Formula  Space group  Method  Result
Mg24HgZn7O32  P-42m  HSE06  calculated band gap with spin-orbit coupling 2.70 eV
K$_3$AgMg$_4$(AsO$_4$)$_2$(PO$_4$)$_2$·4H$_2$O  P1  HSE06  calculated band gap with spin-orbit coupling 4.91 eV; density 3.12 g/cm³; energy above competing phases 17 meV/atom
CuTi8Sn7F48  P4/mmm  HSE06  calculated band gap with spin-orbit coupling 1.79 eV
Mg$_7$Cd$_8$Zn$_{16}$SnTe$_{32}$  Cm  HSEsol  calculated band gap with spin-orbit coupling 1.91 eV; density 5.34 g/cm³; energy above competing phases 34 meV/atom
AgCu3In4Te8  P1  HSE06  calculated band gap with spin-orbit coupling 0.75 eV
TiGe$_2$O$_6$  P321  HSE06  calculated band gap with spin-orbit coupling 4.22 eV; energy above competing phases 48 meV/atom
Sr$_{12}$BiTa$_7$O$_{32}$  P1  HSE06  calculated band gap with spin-orbit coupling 3.66 eV; density 6.27 g/cm³; energy above competing phases 51 meV/atom
Sr$_{24}$HfOsW$_6$N$_{32}$  P1  r2SCANh  calculated band gap with spin-orbit coupling 1.21 eV; density 5.54 g/cm³; energy above competing phases 52 meV/atom
TlSr$_5$Zn$_{12}$O$_{18}$  Pm  HSE06  calculated band gap with spin-orbit coupling 2.34 eV; density 6.34 g/cm³; energy above competing phases 78 meV/atom
La$_{31}$IrO$_{48}$  R$\bar{3}$  HSE06  calculated band gap with spin-orbit coupling 2.56 eV; density 6.08 g/cm³; energy above competing phases 33 meV/atom
AgMg$_6$GaSe$_8$  Cm  HSE06  calculated band gap with spin-orbit coupling 1.88 eV; density 3.78 g/cm³; energy above competing phases 28 meV/atom
CuZn$_{23}$Mo$_7$TcN$_{32}$  Cm  r2SCANh  calculated band gap with spin-orbit coupling 1.57 eV; density 6.00 g/cm³; energy above competing phases 19 meV/atom
Lu$_8$Hf$_3$Se$_{18}$  C2/m  HSE06  calculated band gap with spin-orbit coupling 1.59 eV
Mg$_{12}$W$_{11}$SeO$_{48}$  C2  r2SCANh  calculated band gap with spin-orbit coupling 4.08 eV; density 6.78 g/cm³; energy above competing phases 18 meV/atom
Y$_8$MgCd$_3$Se$_{16}$  P$\bar{4}$m2  HSE06  calculated band gap with spin-orbit coupling 1.48 eV
(NH$_4$)$_7$Cu(NH$_3$)(IO$_4$)$_8$  P1  HSE06+D3  calculated band gap with spin-orbit coupling 1.73 eV; density 3.16 g/cm³; energy above competing phases 368 meV/atom
LiAgZn4Al2O8  P2_1  HSE06  calculated band gap with spin-orbit coupling 2.73 eV
Tl$_{23}$Ga(P$_2$O$_7$)$_6$  P31m  HSE06  calculated band gap with spin-orbit coupling 2.54 eV
CuAu7(SeO3)8  P-1  HSE06  calculated band gap with spin-orbit coupling 1.79 eV
Mg$_{31}$Pd$_2$Zr$_{15}$O$_{64}$  P1  HSE06  calculated band gap with spin-orbit coupling 2.47 eV
Ca$_{24}$IrSb$_7$(BO$_3$)$_8$  P$\bar{3}$m1  r2SCANh  calculated band gap with spin-orbit coupling 1.63 eV; density 3.59 g/cm³; energy above competing phases 40 meV/atom
Mg$_7$Ga$_8$SnSe$_{12}$S$_8$  P3m1  HSE06+D3  calculated band gap with spin-orbit coupling 0.20 eV; density 4.38 g/cm³; energy above competing phases 38 meV/atom
Ba$_2$CaB$_2$N$_4$  R$\bar{3}$m  HSE06  calculated band gap with spin-orbit coupling 3.22 eV; density 4.25 g/cm³; energy above competing phases 7 meV/atom
Ti$_7$Sn$_{16}$OsO$_{48}$  Cmmm  HSE06  calculated band gap with spin-orbit coupling 2.08 eV; density 6.42 g/cm³; energy above competing phases 33 meV/atom